Simulation summary

## [TaBr(OH)4(H2O)]⁰(aq), distorted octahedral, singlet
B3LYP-D4/C-PCM with no outer waters results
oxygen–hydrogen bond length for the most positive hydrogen: 0.973 Å
zero-point energy (ZPE): 198.2 kJ/mol
number of atoms directly bonded to the tantalum atom: 6

## aqueous [Cu(C2H6O7P2)(H2O)]⁻, distorted T-shaped, singlet, ligand bound by 2 phosphoryl O, protonated at alcohol O and phosphoryl O ×2; ligand, in any protonation state: 1-hydroxyethane-1,1-diphosphonate
B3LYP-D4/C-PCM with no outer waters results
oxygen–hydrogen bond length for the most positive hydrogen: 0.971 Å
zero-point energy (ZPE): 345.3 kJ/mol
number of atoms directly bonded to the copper atom: 3

## dication [Sr(H2O)9]²⁺ in water, tricapped trigonal prismatic, singlet
B3LYP-D4/C-PCM with no outer waters results
oxygen–hydrogen bond length for the most positive hydrogen: 0.969 Å
zero-point energy (ZPE): 547.8 kJ/mol
harmonic symmetric stretching wavenumber νs(Sr–ligand): 219 cm-1
number of atoms directly bonded to the strontium atom: 9

## [YCl2(OH)(H2O)4]⁰(aq), pentagonal bipyramidal, singlet
B3LYP-D4/C-PCM with no outer waters results
oxygen–hydrogen bond length for the most positive hydrogen: 0.971 Å
zero-point energy (ZPE): 285.6 kJ/mol
number of atoms directly bonded to the yttrium atom: 7

## [Cu(C3H2O4)2(H2O)]²⁻ in aqueous solution, square pyramidal, doublet, ligand bound by 4 carboxyl O; ligand, in any protonation state: malonate
B3LYP-D4/C-PCM with no outer waters results
oxygen–hydrogen bond length for the most positive hydrogen: 0.970 Å
zero-point energy (ZPE): 346.3 kJ/mol
number of atoms directly bonded to the copper atom: 5

## [Ta(C4H3O6)(OH)3]− in water, distorted octahedral, singlet, ligand bound by 1 alcohol O and 2 carboxyl O, protonated at alcohol O; ligand, in any protonation state: L-tartrate
B3LYP-D4/C-PCM with no outer waters results
oxygen–hydrogen bond length for the most positive hydrogen: 0.969 Å
zero-point energy (ZPE): 310.1 kJ/mol
number of atoms directly bonded to the tantalum atom: 6

## [VOF(OH)(H2O)3]⁺(aq), distorted octahedral, singlet
B3LYP-D4/C-PCM with no outer waters results
oxygen–hydrogen bond length for the most positive hydrogen: 0.973 Å
zero-point energy (ZPE): 248.7 kJ/mol
number of atoms directly bonded to the vanadium atom: 6

## aqueous C2H4O7P2⁴⁻, singlet, protonated at alcohol O; ligand, in any protonation state: 1-hydroxyethane-1,1-diphosphonate
B3LYP-D4/C-PCM with no outer waters results
oxygen–hydrogen bond length for the most positive hydrogen: 0.977 Å
zero-point energy (ZPE): 216.3 kJ/mol

## [Ru(C2O4)(OH)(H2O)3]⁰(aq), octahedral, doublet, ligand bound by 2 carboxyl O; ligand, in any protonation state: oxalate
B3LYP-D4/C-PCM with no outer waters results
oxygen–hydrogen bond length for the most positive hydrogen: 0.973 Å
zero-point energy (ZPE): 305.5 kJ/mol
number of atoms directly bonded to the ruthenium atom: 6

## aqueous [Pt(OH)3(H2O)]⁻, square planar, singlet
B3LYP-D4/C-PCM with no outer waters results
oxygen–hydrogen bond length for the most positive hydrogen: 0.973 Å
zero-point energy (ZPE): 166.3 kJ/mol
number of atoms directly bonded to the platinum atom: 4

## [Sn(HPO4)(OH)4(H2O)]²⁻ in aqueous solution, octahedral, singlet, ligand bound by 1 phosphoryl O, protonated at phosphoryl O; ligand, in any protonation state: phosphate
B3LYP-D4/C-PCM with no outer waters results
oxygen–hydrogen bond length for the most positive hydrogen: 0.971 Å
zero-point energy (ZPE): 272.3 kJ/mol
number of atoms directly bonded to the tin atom: 6

## [Cd(OH)(H2O)5]⁺(aq), octahedral, singlet
B3LYP-D4/C-PCM with no outer waters results
oxygen–hydrogen bond length for the most positive hydrogen: 0.971 Å
zero-point energy (ZPE): 341.8 kJ/mol
number of atoms directly bonded to the cadmium atom: 6

## [WO2(C4H4O6)(OH)]− in water, distorted octahedral, singlet, ligand bound by 1 alcohol O and 2 carboxyl O, protonated at alcohol O and carboxyl O; ligand, in any protonation state: L-tartrate
B3LYP-D4/C-PCM with no outer waters results
oxygen–hydrogen bond length for the most positive hydrogen: 0.980 Å
zero-point energy (ZPE): 294.9 kJ/mol
number of atoms directly bonded to the tungsten atom: 6

## aqueous [Zn(C3H6NO2)(H2O)4]⁺, octahedral, singlet, ligand bound by 1 amine N and 1 carboxyl O; ligand, in any protonation state: L-alaninate
B3LYP-D4/C-PCM with no outer waters results
oxygen–hydrogen bond length for the most positive hydrogen: 0.971 Å
zero-point energy (ZPE): 511.7 kJ/mol
number of atoms directly bonded to the zinc atom: 6

## [MoO2(C2H4NO2)(OH)(H2O)]⁰(aq), distorted octahedral, singlet, ligand bound by 1 O on N and 1 carbonyl O, protonated at amide N; ligand, in any protonation state: acetohydroxamate
B3LYP-D4/C-PCM with no outer waters results
oxygen–hydrogen bond length for the most positive hydrogen: 0.971 Å
zero-point energy (ZPE): 293.9 kJ/mol
number of atoms directly bonded to the molybdenum atom: 6

## aqueous [In(C5H10NO2S)(H2O)4]²⁺, pentagonal bipyramidal, singlet, ligand bound by 1 amine N, 1 carboxyl O and 1 thioether S; ligand, in any protonation state: L-methioninate
B3LYP-D4/C-PCM with no outer waters results
oxygen–hydrogen bond length for the most positive hydrogen: 0.973 Å
zero-point energy (ZPE): 673.0 kJ/mol
number of atoms directly bonded to the indium atom: 7

## [Mg(C2H4NO2)(H2O)4]⁺(aq), octahedral, singlet, ligand bound by 1 amine N and 1 carboxyl O; ligand, in any protonation state: glycinate
B3LYP-D4/C-PCM with no outer waters results
oxygen–hydrogen bond length for the most positive hydrogen: 0.971 Å
zero-point energy (ZPE): 438.0 kJ/mol
number of atoms directly bonded to the magnesium atom: 6

## [Ag(C2O4)(H2O)2]− in water, roughly tetrahedral, singlet, ligand bound by 2 carboxyl O; ligand, in any protonation state: oxalate
B3LYP-D4/C-PCM with no outer waters results
oxygen–hydrogen bond length for the most positive hydrogen: 0.971 Å
zero-point energy (ZPE): 186.4 kJ/mol
number of atoms directly bonded to the silver atom: 4

## [Bi(NH3)6(H2O)]³⁺(aq), capped octahedral, singlet
B3LYP-D4/C-PCM with no outer waters results
oxygen–hydrogen bond length for the most positive hydrogen: 0.970 Å
zero-point energy (ZPE): 653.8 kJ/mol
number of atoms directly bonded to the bismuth atom: 7

## [B(C2H3O2)(OH)2]⁰(aq), trigonal planar, singlet, ligand bound by 1 carboxyl O; ligand, in any protonation state: acetate
B3LYP-D4/C-PCM with no outer waters results
oxygen–hydrogen bond length for the most positive hydrogen: 0.970 Å
zero-point energy (ZPE): 222.4 kJ/mol
number of atoms directly bonded to the boron atom: 3

## [Bi(C3H4N2)(H2O)7]³⁺(aq), dodecahedral, singlet, ligand bound by 1 ring N, protonated at ring N; ligand, in any protonation state: pyrazole
B3LYP-D4/C-PCM with no outer waters results
oxygen–hydrogen bond length for the most positive hydrogen: 0.972 Å
zero-point energy (ZPE): 635.5 kJ/mol
number of atoms directly bonded to the bismuth atom: 8

## [YF2(OH)(H2O)4]⁰(aq), capped octahedral, singlet
B3LYP-D4/C-PCM with no outer waters results
oxygen–hydrogen bond length for the most positive hydrogen: 0.970 Å
zero-point energy (ZPE): 286.9 kJ/mol
number of atoms directly bonded to the yttrium atom: 7

## [RuF2(H2O)4]⁺(aq), octahedral, doublet
B3LYP-D4/C-PCM with no outer waters results
oxygen–hydrogen bond length for the most positive hydrogen: 0.973 Å
zero-point energy (ZPE): 278.3 kJ/mol
number of atoms directly bonded to the ruthenium atom: 6

## aqueous [SnCl5(H2O)]⁻, octahedral, singlet
B3LYP-D4/C-PCM with no outer waters results
oxygen–hydrogen bond length for the most positive hydrogen: 0.974 Å
zero-point energy (ZPE): 78.2 kJ/mol
number of atoms directly bonded to the tin atom: 6